{"formula": "hexagonal K2SeS", "sg": "No. 186", "case": "ε_biax = +4.5% in the (0001) plane", "xc": "GGA-PBEsol", "wavenumber of the lowest-lying optical phonon at the Brillouin zone centre (negative if imaginary) [cm-1]": 36.84}
{"formula": "tetragonal ScZrInGa", "sg": "No. 99", "xc": "GGA-PBEsol", "wavenumber of the lowest-lying optical phonon at the Brillouin zone centre (negative if imaginary) [cm-1]": 94.49, "phonon-induced electrical resistivity parallel to the basal plane at 300 K [uOhm cm]": 25.82, "phonon-limited resistivity along the c axis at 300 K [uOhm cm]": 88.61, "electron-phonon coupling parameter": 0.348, "mean free path of electrons at 300 K [nm]": 5.496}